Computed values

PBEsol gives Hf at the Mo(110)/TaN(0001) coincidence interface with Ta-terminated WC-type TaN (one solute atom per 1.05 nm², matched at 15:14 surface cells, rotated by 0.4°, TaN strained by 1.4% and -0.7%) (remark: the same calculation in r2SCAN missed its lab check; an idealized interface, with no sites tried inside the TaN) a free-surface minus interface segregation energy per solute atom (Rice-Wang, negative = embrittling), with the solute on the TaN fracture surface of 0.90 eV.